Calculated properties

1. La3TiO6 (space group P-62m): DFT-r2SCAN density of states within about 0.4 eV of the Fermi level 0.379 states/eV per atom, spin polarisation near the Fermi level 59.47 %, largest spin moment on one atom 0.584 μB
2. rhombohedral TaAgNaSbO₆ (space group #146): DFT-HSE06 calculated band gap 3.51 eV
3. YRh2Ge2 (space group I4/mmm), (100) surface, 6.1 Å film: DFT-r2SCAN mean distance to the nearest neighbour 2.536 Å, distance between the film's outermost nuclei 4.341 Å, shortest distance between two atoms 2.372 Å
4. monoclinic SnGeSb₂Te₅ (space group #8), As-for-Te substitution (site 2 of 5), site fraction 1/20: DFT-r2SCAN substitution energy 0.92 eV
5. rhombohedral ordered Mg₀.₇₅Zn₀.₂₅O(11-20) slab (space group #166), t_film = 7.5 Å: HSEsol calculated band gap 2.81 eV
6. InGa3Al2N6 (space group P3m1), neutral N vacancy (site 4 of 6), 36-atom cell, from the pure elements: DFT-PBE defect formation energy 3.77 eV
7. YScGa4N6 (space group Cm), C substituting for N (site 3 of 4), 8.33% C: DFT-PBE calculated gap between filled and empty levels 0.236 eV
8. Cd4SeS3 (space group P-43m): DFT (LDA) volume 25.2 Å³ per atom